HfZrTaSe₆ (R3, No. 146)
functional: r2SCAN+rVV10
remark: doubtful: it includes the strain energy of another functional's geometry
energy of mixing from Zr2TaSe6 and Hf2TaSe6 in the R-3 structure: -0.154 meV/atom